Simulation summary

formula & case & functional & remark & result \\
\hline
β-gallium oxide & P incorporated on the O sublattice, 3-fold O site with 2 tetrahedral Ga neighbors, q = -1, P off-center after relaxation & DFT (PBEsol) & - & distance from P to Ga (the 3 nearest Ga among the neighbors of P and of its starting site) 2.18 Å; stretching force constant between P and Ga (the 3 nearest Ga among the neighbors of P and of its starting site) 13.5 eV/Å² \\
gallium arsenide & P interstitial, charge state +1 & hybrid DFT (HSE06) & from a small supercell, whose images affect the defect strongly & distance from P to Ga (the nearest Ga) 2.23 Å; stretching force constant between P and Ga (the nearest Ga) 12.5 eV/Å²; distance from P to As (the 2 nearest As) 2.32 Å; stretching force constant between P and As (the 2 nearest As) 8.3 eV/Å²; distance from P to Ga (the 2nd to 3rd nearest Ga) 2.99 Å; stretching force constant between P and Ga (the 2nd to 3rd nearest Ga) 1.1 eV/Å² \\